Simulation summary

DFT (r2SCAN) gives rhombohedral Sr₃BiI₃ (R3̄c) a modulus of rigidity (G) of 9 GPa and a tensile modulus of 22 GPa.

r²SCAN+rVV10 predicts that trigonal NdAlTeO₆ (P3̄1c) (remark: 4f moments left out) has a magnetic moment per atom of 0.00 μB per atom.